First-principles data

Crystal	Case	Theory	Remark	Stable charge state across the a-InGaZnO₄ band gap [e]
near-interface Sn_Ga with added H in a-SiO₂/a-InGaZnO₄ (model 2)	in the amorphous InGaZnO₄, 3.9 Å away from interface 1	HISS	one site in one model; shallow levels aren't counted	2
an O vacancy near the interface of amorphous Al2O3 on amorphous InGaZnO4	5.1 Å into the amorphous Al2O3 from interface 1	HISS	one site in one model; shallow levels aren't counted; a nearby site is lower; a lower state of another sort isn't counted; a lower structure may be missing	2